Computed values

Compound; Space group; Case; Functional; Remark; Result
hafnon (HfSiO4); -; (Y(Hf) + F(O)) complex, charge +1, spin 1/2, about Cs symmetry, nucleus: O with 1 Si at 1.63 Å and 2 Hf at 2.13 to 2.25 Å, 2.72 Å from the atom with the most spin, mean of 2 alike; PBEsol on HSE06 geometries; -; "isotropic ¹⁷O hyperfine coupling a -2.44 MHz; axial ¹⁷O hyperfine coupling b (A∥ = a + 2b) -7.15 MHz; quadrupole coupling eQVzz/h of ¹⁷O -2.32 MHz; net spin on the atom (in its Voronoi cell) 0.044 electrons"
rutile GeO2; -; (Si(Ge) + N(O)) complex, charge 0, spin 1/2, about C2v symmetry, nucleus: O with 3 Ge at 1.89 to 1.90 Å, 2.51 Å from the atom with the most spin; PBEsol on HSE06 geometries; -; "isotropic ¹⁷O hyperfine coupling a 4.92 MHz; axial ¹⁷O hyperfine coupling b (A∥ = a + 2b) -1.93 MHz; quadrupole coupling eQVzz/h of ¹⁷O 7.33 MHz; net spin on the atom (in its Voronoi cell) 0.006 electrons"
alpha-Al2O3; R-3c; Y on Al's site next to interstitial O, charge -1, spin 1/2, about C1 symmetry, nucleus: O with 2 Al at 1.85 Å, 1 O at 1.86 Å and 1 Y at 2.18 Å, part of the defect, 1.86 Å from the atom with the most spin; r2SCAN on HSE06 geometries; "this charge is never the stable one; in a test radical the isotropic part was over 25% off the all-electron value"; "isotropic ¹⁷O hyperfine coupling a -122 MHz; axial ¹⁷O hyperfine coupling b (A∥ = a + 2b) -75.3 MHz"
rocksalt MgO; -; (V(O) + Ti(Mg)) complex, charge 0, spin 1, about C4v symmetry, nucleus: O with 5 Mg at 2.08 to 2.12 Å and 1 Ti at 2.14 Å, 2.14 Å from the atom with the most spin, mean of 4 alike; HSE06; -; "isotropic ¹⁷O hyperfine coupling a -0.57 MHz; axial ¹⁷O hyperfine coupling b (A∥ = a + 2b) -2.52 MHz; quadrupole coupling eQVzz/h of ¹⁷O 0.73 MHz; field-gradient asymmetry η 0.31; net spin on the atom (in its Voronoi cell) 0.038 electrons; net p spin on the atom (in its PAW sphere) 0.010 electrons"
monoclinic HfO2; P21/c; point defect Bi(Hf), charge 0, spin 1/2, about C1 symmetry, nucleus: O with 2 Hf at 2.06 to 2.07 Å and 1 Bi at 2.19 Å, 2.19 Å from the atom with the most spin; PBEsol on HSE06 geometries; this charge is never the stable one; "isotropic ¹⁷O hyperfine coupling a -11.4 MHz; axial ¹⁷O hyperfine coupling b (A∥ = a + 2b) -12.3 MHz; net spin on the atom (in its Voronoi cell) 0.078 electrons"
β-Ga2O3; C2/m; Ca on Ga's site next to a vacancy of O, charge +3, spin 1, on the Ga site with 4 O at a mean 1.84 Å and the O site with 3 Ga at a mean 1.91 Å, about C1 symmetry, nucleus: O with 2 Ga at 1.91 to 2.07 Å and 1 Ca at 2.37 Å, with the most spin, mean of 2 alike; HSE06; -; "isotropic ¹⁷O hyperfine coupling a -28.7 MHz; axial ¹⁷O hyperfine coupling b (A∥ = a + 2b) -62.9 MHz; quadrupole coupling eQVzz/h of ¹⁷O -12.5 MHz; field-gradient asymmetry η 0.42; net spin on the atom (in its Voronoi cell) 0.833 electrons; net s spin on the atom (in its PAW sphere) 0.013 electrons"
wurtzite ZnO; P63mc; Ag on Zn's site next to N on O's site, charge -1, spin 1/2, about C3v symmetry, nucleus: O with 4 Zn at 1.95 to 1.99 Å, 3.29 Å from the atom with the most spin, mean of 6 alike; HSE06; -; "isotropic ¹⁷O hyperfine coupling a 1.66 MHz; axial ¹⁷O hyperfine coupling b (A∥ = a + 2b) -0.18 MHz; quadrupole coupling eQVzz/h of ¹⁷O -0.34 MHz; field-gradient asymmetry η 0.79; net spin on the atom (in its Voronoi cell) -0.001 electrons"
low quartz (SiO2); -; (S(O) + Ga(Si)) complex, charge +2, spin 1/2, about C1 symmetry, nucleus: O with 1 Si at 1.62 Å and 1 Ga at 1.75 Å, 2.78 Å from the atom with the most spin; DD-PBE0 on HSE06 geometries; -; "isotropic ¹⁷O hyperfine coupling a -20.1 MHz; axial ¹⁷O hyperfine coupling b (A∥ = a + 2b) -5.54 MHz; quadrupole coupling eQVzz/h of ¹⁷O -6.03 MHz; net spin on the atom (in its Voronoi cell) 0.036 electrons"
HfZrO4; Pc; (H(i) + Sc(Hf)) complex, polar orthorhombic phase, Hf and Zr in alternate (001) planes, charge +1, spin 1/2, about C1 symmetry, nucleus: O with 2 Hf at 2.02 to 2.23 Å and 1 Zr at 2.17 Å, 2.57 Å from the atom with the most spin; HSE06; -; "isotropic ¹⁷O hyperfine coupling a -15.8 MHz; axial ¹⁷O hyperfine coupling b (A∥ = a + 2b) -15.9 MHz; quadrupole coupling eQVzz/h of ¹⁷O 2.00 MHz; field-gradient asymmetry η 0.86; net spin on the atom (in its Voronoi cell) 0.091 electrons; net s spin on the atom (in its PAW sphere) 0.003 electrons"
cubic Y2O3; Ia-3; (Zr(Y) + Ca(Y)) complex, charge +1, spin 1/2, on the Y site with 6 O at a mean 2.28 Å and the Y site with 6 O at a mean 2.28 Å, about C1 symmetry, nucleus: O with 3 Y at 2.30 to 2.54 Å and 1 Ca at 2.50 Å, with the most spin; DD-PBE0 on HSE06 geometries; -; "isotropic ¹⁷O hyperfine coupling a -37.0 MHz; axial ¹⁷O hyperfine coupling b (A∥ = a + 2b) -119 MHz; quadrupole coupling eQVzz/h of ¹⁷O -15.3 MHz; net spin on the atom (in its Voronoi cell) 0.817 electrons"
monoclinic ZrO2; P21/c; Al on Zr's site next to Cl on O's site, charge -1, spin 1/2, on the O site with 3 Zr at a mean 2.09 Å, about C1 symmetry, nucleus: O with 4 Zr at 2.12 to 2.30 Å, 2.12 Å from the atom with the most spin; PBEsol on HSE06 geometries; -; "isotropic ¹⁷O hyperfine coupling a 2.03 MHz; axial ¹⁷O hyperfine coupling b (A∥ = a + 2b) -5.49 MHz; quadrupole coupling eQVzz/h of ¹⁷O 0.29 MHz; net spin on the atom (in its Voronoi cell) 0.065 electrons"
tetragonal SrTiO3; I4/mcm; point defect Cd(Ti), charge -1, spin 1/2, about C1 symmetry, nucleus: O with 1 Ti at 1.79 Å, 1 Cd at 2.15 Å and 4 Sr at 2.62 to 2.99 Å, 4.87 Å from the atom with the most spin; DD-PBE0 on HSE06 geometries; "this charge is never the stable one; some of the distortion may be the host's own"; "isotropic ¹⁷O hyperfine coupling a -4.50 MHz; axial ¹⁷O hyperfine coupling b (A∥ = a + 2b) -2.31 MHz; quadrupole coupling eQVzz/h of ¹⁷O -0.93 MHz; net spin on the atom (in its Voronoi cell) 0.012 electrons"
ZrSiO4; I41/amd; La on Zr's site next to interstitial H, charge -1, spin 1/2, about C1 symmetry, nucleus: O with 1 Si at 1.60 Å and 2 Zr at 2.15 to 2.20 Å, 2.15 Å from the atom with the most spin; HSE06; this charge is never the stable one; "isotropic ¹⁷O hyperfine coupling a 5.21 MHz; axial ¹⁷O hyperfine coupling b (A∥ = a + 2b) -2.21 MHz; net spin on the atom (in its Voronoi cell) 0.042 electrons; net s spin on the atom (in its PAW sphere) -0.001 electrons; net p spin on the atom (in its PAW sphere) 0.003 electrons"
bixbyite In2O3; Ia-3; (Zn(In) + Sn(In)) complex, charge +1, spin 1/2, on the In site with 6 O at a mean 2.19 Å and the In site with 6 O at a mean 2.19 Å, about C1 symmetry, nucleus: O with 4 In at 2.15 to 2.29 Å, 2.66 Å from the atom with the most spin; HSE06; a lower, rearranged state exists; "isotropic ¹⁷O hyperfine coupling a -12.4 MHz; axial ¹⁷O hyperfine coupling b (A∥ = a + 2b) -15.4 MHz; quadrupole coupling eQVzz/h of ¹⁷O -1.26 MHz; field-gradient asymmetry η 0.42; net spin on the atom (in its Voronoi cell) 0.086 electrons; net s spin on the atom (in its PAW sphere) 0.002 electrons"
rutile SnO2; P42/mnm; Ir on Sn's site, charge +2, spin 1/2, about D2h symmetry, nucleus: O with 1 Ir at 1.87 Å and 2 Sn at 2.24 Å, 1.87 Å from the atom with the most spin, mean of 2 alike; PBEsol on HSE06 geometries; -; "isotropic ¹⁷O hyperfine coupling a 1.65 MHz; axial ¹⁷O hyperfine coupling b (A∥ = a + 2b) 8.00 MHz; quadrupole coupling eQVzz/h of ¹⁷O -3.22 MHz; net spin on the atom (in its Voronoi cell) 0.033 electrons"
anatase (TiO2); -; (Y(Ti) + N(O)) complex, charge -1, spin 1/2, about C2v symmetry, nucleus: O with 2 Ti at 1.85 to 1.93 Å and 1 Y at 2.14 Å, 2.73 Å from the atom with the most spin, mean of 2 alike; r2SCAN on HSE06 geometries; "this charge is never the stable one; in a test radical the isotropic part was over 25% off the all-electron value"; "isotropic ¹⁷O hyperfine coupling a -0.46 MHz; axial ¹⁷O hyperfine coupling b (A∥ = a + 2b) 0.66 MHz"